Simulation summary

Calculations on a (11-20) slab of ordered Mg0.4Cd0.6Se0.6Te0.4 (R3m, #160) (4.4 Å film) with DFT-PBEsol yield a calculated smallest direct gap of 2.258 eV.